DFT results

With r²SCAN ΔSCF, we obtain for an O atom (of a hydroxyl; neighbours Zn at 2.09 Å (which has 4 O), In at 2.24 Å (6 O), In at 2.26 Å (6 O); H at 0.976 Å; 0.98 Å from the defect) at interstitial H (charge -1; as a hydroxyl; nearest metals Zn at 2.2 Å, Zn at 2.3 Å, In at 2.5 Å, In at 2.6 Å and In at 2.6 Å) in amorphous In-Zn mixed oxide with a molar In-to-Zn ratio of 1:3 (remark: a learned potential made the glass; it may ionize in a larger cell; metals trap two of the electrons, and in HSE06 such forms are almost never as stable as charge +1; includes a lasting rearrangement of the glass; without the cell's charged background, about 0.2 eV higher per unit of positive charge) a core-level O 1s binding-energy shift (relative to its element's mean in the defect-free film) of 0.87 eV.
With ωB97X-D3(BJ), we obtain for gaseous CF3 (name: trifluoromethyl radical) a zero-point energy of 0.333 eV.
Calculations on a shorted capacitor of wurtzite Al0.67Sc0.33N (0001) between Mo(110) electrodes (10 cation planes thick, ordered alloy with zigzag chains of the rarer cation, bcc Mo strained to fit the film, abrupt single-domain model) with PBEsol on r²SCAN+rVV10 geometries (remark: the same calculation in r2SCAN+rVV10 missed its lab check; includes any change in the interface's bonding) yield a change in the electron barrier on polarization switching (pointing away from the electrode minus toward it) of -0.36 eV.
With PBE0-D3(BJ), we obtain for the gas-phase reaction SiH3(NiPr2) → SiH4 + iPrN=CMe2 a magnitude of the transition state's imaginary frequency of 702 cm-1, a C-H distance in the transition state (breaking bond) of 1.992 Å, a Si-N distance in the transition state (breaking bond) of 1.858 Å and a Si-H distance in the transition state (forming bond) of 1.696 Å.
With DFT (r2SCAN), we obtain for the D513 Ni2Al3(11-20) / 7 atomic planes of N-terminated rock-salt TiN(111) / D513 Ni2Al3(11-20) junction (listed from the bottom up, matched at 3:14:3 surface cells, strained by up to 4.1%, each crystal's close-packed rows turned from the last one's by 17° then 17°) (remark: this method missed its lab check; an idealized interface; it has moments that may be an artifact; a lower structure may exist) a work of adhesion (between the TiN and the upper Ni2Al3) of 3.47 J/m².
Calculations on a C dopant on an In site in ordered In0.125Al0.875N (Cm) (an ordered alloy) with r²SCAN with HSE06 band edges (remark: this method missed its lab check) yield a highest stable charge of 1 e and a lowest stable charge of -1 e.
With HSE06-D3(BJ)//r²SCAN+rVV10, we obtain for the reaction N-H* + Hf(OtBu)4 → N-Hf(OtBu)3* + tBuOH (Hf(OtBu)4 = tetrakis(tert-butoxo)hafnium) at a full inhibitor layer of acetylacetone (enol) (bound by Hacac + NH2* → C5H7O2* + NH3; 3.4 per nm²) on amorphous Si3N4 with 4.3 NH2 and 4.3 NH per 100 Å² of surface (1.16 nm² cell) (remark: not checked against measurements; crowded by its periodic images; from a constrained structure, not a true saddle; its edge-sharing tetrahedra may be unusually reactive; one patch of a glass that a learned potential made; other bonds change too; the slab has a lower form) an activation barrier (from the adsorbed state) of 8.56 eV.
Calculations on the gas-phase dissociation Al(vinyl)Cl → AlCl + C2H3 with B2GP-PLYP-D3(BJ)//ωB97X-D3(BJ) (remark: not checked against measurements) yield a bond dissociation energy at 0 K of 1.84 eV.
Calculations on wz-Al0.67Sc0.33N with a cation-site Y concentration of 8.33% ((0001) film at 0% biaxial strain, one quasi-random Al28Sc16Y4N48 cell, uniform polarization reversal through the layered hexagonal structure) with DFT (PBEsol) (remark: not checked against measurements) yield a switching barrier of 179.3 meV per formula unit and an energy of the reversed state relative to the start, with the dopants left in place of 3.9 meV per formula unit.
With vdW-DF2, we obtain for atomic Cl adsorbed on bare CoSi2(111), ending in a Si-Co-Si trilayer (coverage 0.91 per nm²) a shortest bond from adsorbate Cl to surface Si of 2.14 Å.
Calculations on Si-O hydrolysis of Si(NH2)3-OSiH3 (SiON cluster model) by H2O(l) (3 further explicit waters, in pure water, associative path) with ωB97M-V/SMD//B3LYP-D4 (remark: this method missed its lab check) yield a Gibbs energy of the fourth transition state relative to the separated reactants (Si-O forms, 25 °C) of 50.6 kJ/mol, a Gibbs energy of the fourth intermediate relative to the separated reactants (adduct, 25 °C) of -14.4 kJ/mol, a Gibbs energy of the fifth transition state relative to the separated reactants (Si-O breaks, 25 °C) of 31.4 kJ/mol and a Gibbs energy of the product complex relative to the separated reactants (25 °C) of -16.3 kJ/mol.
With optB88-vdW//rev-vdW-DF2, we obtain for *CHNCH → *HCN + *CH on the Si-terminated (112) facet of tetragonal-phase MoSi2 (remark: the same calculation in rev-vdW-DF2 missed its lab check; the surface itself rearranges) an activation barrier from the adsorbed reactant of 1.15 eV.
With DD-RSH-CAM, we obtain for Mo on Nb's site in ferroelectric LiNbO3 (R3c) a highest stable charge of 1 e and a lowest stable charge of -2 e.
With ωB97M-V//ωB97X-D3(BJ), we obtain for gaseous SiCl2(OtBu) (name: (tert-butoxo)dichlorosilicon) (remark: not checked against measurements) a vertical ionization energy of 8.21 eV, an adiabatic ionization energy of 6.83 eV, a vertical electron affinity of 1.37 eV, an adiabatic electron affinity of 2.56 eV and an anion vertical detachment energy of 3.46 eV.
Calculations on the reaction SiH4(g) → SiH3* + H* (dissociative adsorption; SiH3 goes to the P atom and H to the In atom) at the two atoms of one dimer (bare In and bare P) on clean InP(001)-(2×4) with surface heterodimers (2.77 nm² cell) with r²SCAN+rVV10 yield a zero-point correction to the activation barrier (from the adsorbed state) of -0.04 eV, a zero-point correction to the transition-state energy (relative to the separated reactants) of 0.00 eV, a zero-point correction to the adsorption energy before reaction of 0.04 eV and a zero-point correction to the reaction energy (from the separated reactants to the product) of 0.00 eV.
Calculations on a Cl atom (bonded to W, and to Ru of the surface; one of 4 alike) of intact adsorbed WCl5 on bare RuAl(110) (coverage 1.00 per nm²) with RPBE ΔSCF on r²SCAN+rVV10 geometries (remark: not checked against measurements; at best metastable, as a reacted form is lower) yield a core-level Cl 2p3/2 binding-energy shift (relative to Cl bonded to H in gaseous HCl, after adding the adsorbate-free surface's work function) of -4.29 eV.
With HSE06 on r²SCAN geometries, we obtain for a Ga atom (bonded to 4 O at 1.81 to 1.87 Å) in amorphous InGaZnO_x (In/Ga/Zn molar ratio 5/1/6) (defect-free, quenched sample 1) (remark: such values missed their lab check; a learned potential made the glass; the sign means little, as η is near 1) a quadrupole coupling C_Q of ⁷¹Ga of -13.1 MHz.
With r²SCAN+rVV10, we obtain for a C atom (in C2H5; bonded to 3 H and C) of reacted AlEt3 (split into C4H10Al (on Ir and O) and C2H5 (on O)) on Ir(111), with a quarter layer of O in fcc hollows (2×2) (coverage 0.98 per nm²) (remark: other products may be lower) a shortest bond length C-H of 1.09 Å, a longest bond length C-H of 1.11 Å, a bond length C-C of 1.51 Å and a height above the adsorbate-free surface's top heavy atom of 2.0 Å.
Calculations on one In atom on free-standing monolayer 1T-PtSe2 with one Se vacancy in the upper face with RPBE on r²SCAN+rVV10 geometries (remark: the same calculation in r2SCAN+rVV10 missed its lab check; may not be converged; the highest hop lies on one face, not in the crossing) yield an energy relative to the free atom (at the transition state for passing through) of -0.58 eV and an energy relative to an adatom on the pristine sheet (at the transition state for passing through) of 0.52 eV.
Calculations on N on O's site in α-Al2O3 (R-3c) (charge 0, spin 1/2, about C2 symmetry, nucleus: O with 4 Al at 1.85 to 1.98 Å, 2.73 Å from the atom with the most spin, mean of 2 alike) with DD-PBE0 on HSE06 geometries yield an isotropic ¹⁷O hyperfine coupling a of -2.22 MHz, an axial ¹⁷O hyperfine coupling b (A∥ = a + 2b) of -2.16 MHz, a quadrupole coupling eQVzz/h of ¹⁷O of 2.50 MHz and a net spin on the atom (in its Voronoi cell) of 0.010 electrons.
Calculations on an O atom (bonded to 2 In, 1 Ga and 1 Zn; 3.89 Å from the defect) at interstitial H (charge -1; as H on metal; nearest metals Zn at 1.6 Å, In at 2.1 Å, Zn at 2.6 Å, Zn at 2.7 Å and Zn at 3.1 Å) in amorphous InGaZnO_x (In/Ga/Zn molar ratio 3/1/2) with HSE06 on r²SCAN geometries (remark: such values missed their lab check; a learned potential made the glass; usually not the lowest form at this charge; the sign means little, as η is near 1) yield a quadrupole coupling C_Q of ¹⁷O of 2.89 MHz.
With hybrid DFT (HSE06), we obtain for a Si vacancy near the interface of SiO2 on Si(001) (model 3) (4.8 Å into the Si from interface 2, at a site bonded to 4 Si) (remark: one site in one model; the defect moves or rebonds away from this site; the carrier is trapped on other atoms nearby) a net spin moment (charge state -2) of 0.00 μB and a shortest distance across the vacancy, Si-Si (charge state -2) of 2.40 Å.
Calculations on gas-phase fragmentation of the WCl4Br⁻ anion to WCl3Br⁻ and atomic chlorine with ωB97M-V//ωB97X-D3(BJ) (remark: not checked against measurements; far from the other functionals) yield a dissociation energy at 0 K of 3.91 eV.
Calculations on aqueous [Al(C3H6NO3)(H2O)4]²⁺ (octahedral, singlet, ligand bound by 1 amine N and 1 carboxyl O, protonated at alcohol O; ligand, in any protonation state: L-serinate) with ωB97M-V/SMD//B3LYP-D4 with 12 explicit outer waters yield a total intrinsic atomic orbital charge on the outer waters of 0.67 e.
With DFT (r2SCAN), we obtain for Pt interstitial migration in 4H-SiC (path: the lowest for long-range travel within one plane, charge 0) (remark: not checked against measurements) a migration barrier of 0.95 eV, a migration volume (positive if pressure raises the barrier) of 1.5 Å³, a slope of the migration barrier with tensile biaxial strain in the (001) plane of -11 meV/%, a slope of the migration barrier with tensile strain under uniaxial stress along [100] (minimum over orientations) of -74 meV/% and a slope of the migration barrier with tensile strain under uniaxial stress along [100] (maximum over orientations) of 121 meV/%.
Calculations on a Cr dopant on a Cu site in cuprite Cu2O (with the pure elements as reservoirs) with rev-vdW-DF2 with HSE06 band edges (remark: not checked against measurements) yield a formation energy with Fermi level in mid gap of 0.19 eV and a most stable charge with Fermi level in mid gap of 0.00 e.
With transition-state theory on HSE06-D3(BJ)//r²SCAN+rVV10, we obtain for the etch step (*Si)3Si(OH) + HF(g) → (*Si)3SiF + H2O(g) (HF replacing OH) on Si(111), with one OH on each top Si atom (1.15 nm² cell) (remark: r2SCAN+rVV10 missed its lab check on barriers) a log10 of the rate of crossing the barrier in s⁻¹ (from the gas at 1 Torr, per free site, 250 °C) of -0.5, a log10 of the rate of crossing the barrier in s⁻¹ (from the gas at 1 Torr, per free site, 600 °C) of 0.4, a log10 of the rate constant of crossing the barrier in s⁻¹ (from the adsorbed state, 25 °C) of -3.2, a log10 of the rate constant of crossing the barrier in s⁻¹ (from the adsorbed state, 250 °C) of 3.5 and a log10 of the rate constant of crossing the barrier in s⁻¹ (from the adsorbed state, 600 °C) of 7.0.
With PBE0-D3(BJ), we obtain for the gas-phase reaction SiH3(nPr) → SiH2 + C3H8 a magnitude of the transition state's imaginary frequency of 1193 cm-1, a Si-H distance in the transition state (breaking bond) of 1.501 Å, a Si-C distance in the transition state (breaking bond) of 2.262 Å and a C-H distance in the transition state (forming bond) of 1.551 Å.
Calculations on SiH2Cl2 adsorbed on Si-terminated C49-TiSi2(021) (axes a < c < b) with detailed balance with unit sticking on optB88-vdW//rev-vdW-DF2 (remark: the same calculation in rev-vdW-DF2 missed its lab check on binding energies; some starts fell apart, so it may be short-lived) yield a log10 of the desorption rate constant in s⁻¹ (200 °C) of 11.8, a log10 of the desorption rate constant in s⁻¹ (300 °C) of 12.4 and a log10 of the desorption rate constant in s⁻¹ (400 °C) of 12.7.
Calculations on N-substituted TiO2 (rutile phase, 2 N replacing O, 1 O vacancy, 8 f.u. cell) (lowest arrangement found, stress-free, space group Imm2, the ideal rutile cell's axes a ≤ b, single domain at 0 K and fixed strain) with DFT (LDA) (remark: the same calculation in r2SCAN+rVV10 missed its lab check; undoped rutile TiO2 comes out much too soft) yield a mean static permittivity of 65.2, a static permittivity along a of 55.7, a static permittivity along b of 55.7 and a static permittivity along c of 84.1.
Calculations on an O atom (bonded to 4 In at 2.16 to 2.30 Å) in amorphous In-Ga mixed oxide with a molar In-to-Ga ratio of 3:1 (defect-free, quenched sample 3) with LAK on r²SCAN geometries (remark: such values missed their lab check; a learned potential made the glass) yield a quadrupole coupling C_Q of ¹⁷O of 1.48 MHz.
With DFT (r2SCAN), we obtain for a Ge dopant on a Ga site adjacent to a H interstitial defect in α-GaN (net spin 0 μB at charge +2 and 1 μB at charge +1, in a metastable form at charge +2) (remark: one charge is never the lowest (negative U); the pair isn't bound at some charges; this method missed its lab check) a transition level above valence band (+2/+1) of 1.62 eV and a transition level below conduction band (+2/+1) of 0.75 eV.